First-principles data

| Compound | Case | Theory | Remark | E_TS − E_IS, with the adsorbed reactant as initial state [eV] |
|---|---|---|---|---|
| reaction Mo((CH3)3CNH)(NH3)* → Mo((CH3)3CN)(NH3)* + H* on Mo/N-terminated β-Mo2N(001) | - | r2SCAN+rVV10//rev-vdW-DF2 | the same calculation in rev-vdW-DF2 missed its lab check; the program warned about an electronic state; the barrier may be too low, as DFT didn't follow the whole path | 1.15 |
| the reaction Al(C2H5)3F* → Al(C2H5)3* + F* on Al-terminated RuAl(100) | - | optB88-vdW//rev-vdW-DF2 | the same calculation in rev-vdW-DF2 missed its lab check; only an estimate, as no saddle converged | 0.62 |
| Si2H6* → SiH3SiH2* + H* on Mo(110) already carrying 10.7 × 10¹⁴ Si adatoms/cm² | 1.12 nm² of surface per periodic cell | RPBE//rev-vdW-DF2 | the reactant is unbound in this method, so this means little | 0.27 |
| the reaction WO2Cl* → WO2* + Cl* on W(110) | - | optB88-vdW//rev-vdW-DF2 | the same calculation in rev-vdW-DF2 missed its lab check | 0.42 |